Simulation summary

HSE06 hybrid DFT gives interstitial Fe in monoclinic HfO2 in P21/c (net spin 3 μB at charge +1 and 2 μB at charge 0) (remark: a lower electronic state was found; such energies were too low in their lab check) a vertical optical transition energy for electron ionization at q = 0 of 2.11 eV.
HSE06 hybrid DFT gives a P atom occupying a N lattice site next to a N vacancy defect in alpha-gallium nitride (spin state with total moment 1 μB for defect charge 0 and 0 μB for defect charge -1) (remark: such energies were too low in their lab check) a vertical optical transition energy for electron ionization at q = -1 of 1.07 eV and a vertical luminescence energy for valence-band hole capture, initial defect charge -1 of 2.14 eV.
DD-r2SCAN gives a F atom occupying an O lattice site next to an interstitial H atom in ordered Hf$_{0.5}$Zr$_{0.5}$O$_2$ in #7 (1Hf+2Zr-coordinated O site (mean 2.11 Å), net spin polarization 0 μB in the +2 charge state and 1 μB in the +1 charge state) (remark: one charge is never the lowest (negative U); the pair isn't bound at some charges; such values missed their lab check) a vertical optical transition energy for electron ionization at q = +1 of 1.88 eV.
r2SCAN meta-GGA predicts that Pd on Ti's site in rutile TiO2 in P42/mnm (net spin 1 μB at charge -1 and 2 μB at charge -2) (remark: a lower electronic state was found; depends on the cell's size; such energies were too low in their lab check) has a vertical optical transition energy for electron ionization at q = -2 of 1.65 eV.